Calculated properties

Calculations on the etch step (*CH2)(*O)2SiF + HF(g) + HF(g) → (*CH2)(*O)SiF2 + *OH + HF(g) (HF breaking the Si-O back bond, with a second HF as the proton's relay; CH2 in place of one of the site's O neighbours) on hydroxylated α-cristobalite SiO$_2$(101) (4.9 OH/nm², single silanols) (1.63 nm² cell) with r2SCAN+rVV10 (remark: charges from the smooth valence density) yield a Bader charge of the reacting O atom at the transition state of -1.56 e and a Bader charge of the reacting Si atom at the transition state of 3.14 e.
Calculations on an O atom (bonded to 2 Si at 1.64 Å with an angle of 130°; 3.6 Å from the defect's centre; 1.2 Å into the amorphous SiO2 from the interface) at a Si dangling bond (backed by three Si, a model of the Pb1 centre) (charge 0; spin moment 1 μB; 0.8 Å into the Si from the interface) in a stack of SiO$_2$/Si(001) (model 4) with HSE06 ΔSCF (remark: atoms' shifts narrowly missed their lab check; one small model of the interface; the mean of any spin-split line) yield a core-level O 1s binding-energy shift (relative to the same atom without the defect) of -0.02 eV.
Calculations on the N$_{O}$–Al$_{Hf}$ center in monoclinic hafnium oxide (P2$_1$/c) (in its lowest form at each charge) with r²SCAN (remark: the supercell may bias an open shell's anisotropy; not checked against measurements) yield a slope of the formation energy with tensile biaxial strain in the (001) plane (charge +3, Fermi level at the valence band top) of -70 meV/% and a slope of the formation energy with tensile strain under uniaxial stress along [100] (charge +3, Fermi level at the valence band top) of 26 meV/%.
With LAK on r2SCAN geometries, we obtain for a Zn atom (bonded to 4 O; 3.98 Å from the defect) at an O vacancy holding two H (charge +2; as one H on metal and a hydroxyl; the missing O was bonded to 2 In and 2 Zn; nearest metals Zn at 2.0 Å, In at 2.1 Å, In at 2.6 Å, Zn at 3.0 Å and Zn at 3.0 Å) in amorphous In-Zn oxide (In:Zn = 1:2) (remark: such values missed their lab check; a learned potential made the glass) a quadrupole coupling C_Q of ⁶⁷Zn of 25.9 MHz.
With r2SCAN+rVV10, we obtain for HfO$_2$ with the monoclinic P21/c structure, Er acceptors on 6.25% of the cation sublattice, O-site vacancies (1.56%) providing charge compensation (clamped to the polar phase's (111) plane at -2% biaxial strain, in its own lowest orientation, one quasi-random Hf30Er2O63 cell) (remark: the monoclinic phase is strongly distorted) a mean Born effective charge of Er of 3.88 e, a mean Born effective charge of Hf of 5.14 e and a mean Born effective charge of O of -2.57 e.
Calculations on Mo((CH$_3$)$_3$CN)(N(CH$_3$)$_2$)(ads) → Mo(N(CH$_3$)$_2$)(ads) + (CH$_3$)$_3$CN(ads) on Mo(321) with r2SCAN+rVV10//rev-vdW-DF2 (remark: the same calculation in rev-vdW-DF2 missed its lab check; a ligand is bound by another atom than usual) yield an activation barrier from the adsorbed reactant of 0.77 eV.
Calculations on the gas-phase dissociation BH2(NMe3) → BH2 + NMe3 with ωB97M-V//ωB97X-D3(BJ) (remark: not checked against measurements) yield a bond dissociation energy at 0 K of 1.66 eV.
Calculations on the reaction Al(CH3)2Cl* → Al(CH3)Cl* + CH3* on Al/Co-terminated CoAl(110) precovered with 1.9 (EtCp) per nm² (1.6 nm² cell) with r2SCAN+rVV10//rev-vdW-DF2 (remark: the same calculation in rev-vdW-DF2 missed its lab check on clean surfaces' barriers; the slab's lower magnetic state isn't used; the clean surface's value is doubtful; the clean surface's cell may differ in width) yield an energy of the transition state less that on the clean surface, both relative to the gas of 0.09 eV.
With LDA, we obtain for an AbA-CbC-stacked antiparallel bilayer with WS$_2$ on top of MoS$_2$ (sites lettered from the bottom, anions in capitals, strained to a common lattice, in an applied vertical field D/ε0, positive upward, atoms held fixed) (remark: not checked against measurements) a computed band gap at 2 V/nm of 1.204 eV.
Calculations on an isolated pair of neutral As and Ru atoms (lowest electronic state found, relative to the separate atoms) with scalar-relativistic MP2 (remark: not checked against measurements) yield an interaction energy (1 Å apart) of 161.8 eV, an interaction energy (1.1 Å apart) of 100.1 eV, an interaction energy (1.2 Å apart) of 60.92 eV, an interaction energy (1.3 Å apart) of 36.23 eV, an interaction energy (1.4 Å apart) of 20.62 eV and an interaction energy (1.6 Å apart) of 4.701 eV.
Calculations on the band of the rock of CH3 bonded to N (the 2nd highest in wavenumber of 3 such; 3 modes per cell) at the reacting site after the step O-H* + Hf(NMe2)4 → O-Hf(NMe2)3* + HNMe2 on Ge(100)-(2×1):H,OH (one of each per dimer, OH at the same end of every dimer in a row) (1.3 nm² cell) with rev-vdW-DF2 (remark: not checked against measurements; the product may have lower forms) yield an infrared intensity (per cell, field normal to the surface) of 3.0 km/mol.
With optB88-vdW//rev-vdW-DF2, we obtain for CH$_3$CHCH$_3$ adspecies on the Si termination of C54 TiSi$_2$(111) (remark: the same calculation in rev-vdW-DF2 missed its lab check) a formation energy (against CH4(g) and H2(g)) of 1.40 eV.